Ti4Cu3O12 (space group Im-3), neutral Cu vacancy, 38-atom cell by HISS -> electronic density of states near the Fermi level (within about 0.4 eV) 0.383 states/eV per atom
Ti10PtSb5 (space group I422), neutral Ti vacancy (6-fold site), 32-atom cell by HSE -> electronic density of states near the Fermi level (within about 0.4 eV) 0.582 states/eV per atom
A15 PtCr₃, Re_{Pt} center, with 12.5% rhenium by HSE -> electronic density of states near the Fermi level (within about 0.4 eV) 0.880 states/eV per atom
Ti₃TaSr₄O₁₂ (space group #229) by HSE -> electronic density of states near the Fermi level (within about 0.4 eV) 0.151 states/eV per atom